Task: estimate the LDA on r²SCAN+rVV10 geometries result for a wurtzite Al0.67Sc0.33N(0001) thin-film capacitor with its top and bottom Mo(110) electrodes shorted together (8 cation planes thick, ordered alloy with zigzag chains of the rarer cation, bcc Mo strained to fit the film, abrupt single-domain model, with 1/3 N removed for each outermost cation at its top interface, polarized toward the top interface) (remark: not checked against measurements).
Answer: shift of the top interface's electron barrier from the stoichiometric interface's -0.37 eV

Q: What does RPBE on r²SCAN+rVV10 geometries give for a wurtzite Al0.67Sc0.33N(0001) thin-film capacitor with its top and bottom Pt(111) electrodes shorted together (8 cation planes thick, ordered alloy with zigzag chains of the rarer cation, fcc Pt strained to fit the film, abrupt single-domain model, with Ga in place of all the outermost cations at its top interface, polarized toward the top interface) (remark: not checked against measurements)?
A: The shift of the top interface's electron barrier from the stoichiometric interface's is 0.04 eV.

Q: What does TASK on r²SCAN+rVV10 geometries give for an orthorhombic (Pca2_1) Hf0.5Zr0.5O2(001) ferroelectric capacitor with Ti-terminated TiN(111) electrodes at zero bias (8 cation planes thick, ordered alloy, rock-salt TiN strained to fit the film, abrupt single-domain model, polarization counted from cubic fluorite, with 1 O added for each outermost cation at its top interface, polarized toward the top interface) (remark: not checked against measurements; a band edge is near the Fermi level in r2SCAN+rVV10, so carriers may spill into the film; electrons in the film probably pin an interface's barrier; the reference film became distorted at an interface)?
A: The shift of the top interface's electron barrier from the stoichiometric interface's is -0.13 eV.

Task: estimate the TASK on r²SCAN+rVV10 geometries result for a shorted capacitor of polar (Pca21) Hf0.5Zr0.5O2 (111) between Rh(111) electrodes (6 cation planes thick, ordered alloy, fcc Rh strained to fit the film, abrupt single-domain model, polarization counted from cubic fluorite, with 1 O removed for each outermost cation at its top interface, polarized toward the top interface) (remark: not checked against measurements).
Answer: shift of the top interface's electron barrier from the stoichiometric interface's -0.96 eV

Task: estimate the LDA on r²SCAN+rVV10 geometries result for an orthorhombic (Pca2_1) Hf0.5Zr0.5O2(001) ferroelectric capacitor with O-terminated RuO2(100) electrodes at zero bias (8 cation planes thick, ordered alloy, rutile RuO2 strained to fit the film, abrupt single-domain model, polarization counted from cubic fluorite, with 1/2 N added for each outermost cation at its top interface, polarized away from the top interface) (remark: not checked against measurements; sensitive to spin; sensitive to spin in the reference capacitor; the reference film became distorted at an interface).
Answer: shift of the top interface's electron barrier from the stoichiometric interface's -0.28 eV